- YRh3Cu2 (space group No. 191): r2SCAN plasma frequency 3.72 eV, rms Fermi velocity 3.14 ×10⁵ m/s, resistivity times mean free path 12.3 ×10⁻¹⁶ Ω m², lowest plasma frequency 3.62 eV, highest plasma frequency 3.90 eV, resistivity times mean free path along best axis 10.6 ×10⁻¹⁶ Ω m²
- Zr2V2FeCo (space group Amm2): r2SCAN electrons per atom (filled shells, Co 3d) 7.8, band centre from the Fermi level (filled shells, Co 3d) -2.36 eV
- MgPd9Sb2 (space group No. 123): r2SCAN states at the Fermi level per eV per atom of its element (Pd 4d) 0.21, states at the Fermi level per eV per atom of its element (Sb 5s) 0.028, states at the Fermi level per eV per atom of its element (Sb 5p) 0.18
- Cs2KBr3 (space group P-3m1): r2SCAN+rVV10 mean electron mass 0.39 electron masses